Computed values

At the HSE06 on r²SCAN geometries level, an O atom (bonded to 1 In and 2 Ga; 2.84 Å from the defect) at an O vacancy (charge 0; the missing O was bonded to 2 In and 1 Ga; nearest metals In at 1.4 Å, Ga at 1.7 Å, In at 2.2 Å, Ga at 3.7 Å and Ga at 3.7 Å) in am-InGaZnO$_4$ (remark: such values missed their lab check; a learned potential made the glass) shows a C_Q(¹⁷O) of 7.20 MHz.